[r2SCAN+rVV10] a free-standing (101) film of 6 cation layers cut from polar orthorhombic (Pmn21) HfO2, indexed on a 3.4 × 5.1 × 3.8 Å cell, with 1 H2O taken up on each face per 26 Å² cell, faces named by its polarization as cut (remark: not checked against measurements; the film left that phase as it relaxed, and what it became depends on the search): mean bond length of oxygen with 2 cation neighbours on the positively polarised face = 1.98 Å, mean Bader charge of 2-coordinate oxygen at the positively polarised face = -1.26 e, mean bond length of oxygen with 3 cation neighbours on the positively polarised face = 2.11 Å, mean Bader charge of 3-coordinate oxygen at the positively polarised face = -1.33 e, average M–(μ_2-OH) bond length at the P+ surface = 2.15 Å, avg. Bader partial charge of OH (bound to 2 cations, positive polar surface) = -0.67 e